Computed values

At the DFT (LDA) level, a (100)-oriented monoclinic Cu3Ni2 surface (#12) (10.8 Å thick layer) (remark: doubtful: it includes the strain energy of another functional's geometry) shows an E_surf of 3.05 J m-2. According to EAM (force field), a (001)-oriented tetragonal MoW2 surface (#139) (14.2 Å thick layer) has an E_surf of 3.21 J m-2. At the PET-OMAD-S (machine-learned potential) level, a (010)-oriented monoclinic Ga2Se3 surface (11.7 Å thick layer) shows an E_surf of 0.36 J m-2. According to DFT (PBEsol), a (001)-oriented B20-type MnGe surface (7.0 Å thick layer) has an E_surf of 1.66 J m-2. At the DFT (PBEsol) level, the (11-20) surface of CdSnPAs (R3m) (6.4 Å film) shows an E_surf of 0.59 J m-2. According to PBE+D3(BJ), a (10-11)-oriented rhombohedral Sn4As3 surface (#166) (10.6 Å thick layer) (remark: doubtful: it includes the strain energy of another functional's geometry) has an E_surf of 0.73 J m-2. According to DFT (r2SCAN), the (110) surface of chalcopyrite CdGeAs2 (I-42d) (12.6 Å film) (remark: doubtful: it includes the strain energy of another functional's geometry) has an E_surf of 0.58 J m-2. At the SevenNet-l3i5 (machine-learned potential) level, a (11-20)-oriented hexagonal CoRh surface (#187) (7.9 Å thick layer) shows an E_surf of 2.00 J m-2. According to MACE-MPA-0 (machine-learned potential), the (100) surface of In3Ga2As4Sb (Imm2) (4.2 Å film) has an E_surf of 0.39 J m-2. At the DFT (LDA) level, a (111)-oriented cubic Sn3Y surface (#221) (10.6 Å thick layer) shows an E_surf of 0.59 J m-2. At the DFT (PBEsol) level, a (010)-oriented monoclinic Bi2Sb2Se3Te3 surface (#8) (8.4 Å thick layer) (remark: doubtful: it includes the strain energy of another functional's geometry) shows an E_surf of 0.47 J m-2. According to PET-OMAD-S (machine-learned potential), the (010) surface of WMo (Pmm2) (6.7 Å film) has an E_surf of 3.32 J m-2. At the DFT (PBEsol) level, a (11-20)-oriented Sm-type Li surface (7.7 Å thick layer) shows an E_surf of 0.49 J m-2. At the MEAM (force field) level, a (110)-oriented Pd surface (9.7 Å thick layer) shows an E_surf of 1.73 J m-2. Experiment gives Pd (fcc, Fm-3m) a mean surface energy of 2.1 J/m². At the MACE-MPA-0+D3(BJ) (machine-learned potential) level, a (11-20)-oriented trigonal ZnSiN2 surface (#156) (7.7 Å thick layer) shows an E_surf of 1.45 J m-2. At the DFT (PBEsol) level, a (11-20)-oriented trigonal Cd2SnSe2Te surface (#156) (8.4 Å thick layer) shows an E_surf of 0.37 J m-2. At the CHGNet 0.3.0 (machine-learned potential) level, a (010)-oriented orthorhombic AlGa2SbAs2 surface (#44) (6.3 Å thick layer) shows an E_surf of 0.29 J m-2. According to PBE+rVV10L, a (101)-oriented tetragonal NiCoSi4 surface (#123) (9.2 Å thick layer) (remark: doubtful: it includes the strain energy of another functional's geometry) has an E_surf of 1.54 J m-2. At the DFT (r2SCAN) level, the (010) surface of TiNbCN (C2/m) (4.6 Å film) shows an E_surf of 3.20 J m-2. At the DFT (PBEsol) level, a (11-20)-oriented rhombohedral CoFeSi4 surface (#166) (3.8 Å thick layer) (remark: doubtful) shows an E_surf of 1.80 J m-2. According to DFT (PBEsol), a (110)-oriented B1 MgSe surface (9.7 Å thick layer) has an E_surf of 0.85 J m-2. According to DFT (LDA), the (110) surface of CeTe (Pm-3m) (10.6 Å film) has an E_surf of 0.77 J m-2. According to PET-OMAD-S (machine-learned potential), a (100)-oriented monoclinic ordered W0.6Mo0.4 surface (#12) (12.8 Å thick layer) has an E_surf of 3.62 J m-2. At the PBE+D3(BJ) level, a (110)-oriented zinc-blende BP surface (11.2 Å thick layer) (remark: doubtful: it includes the strain energy of another functional's geometry) shows an E_surf of 2.46 J m-2.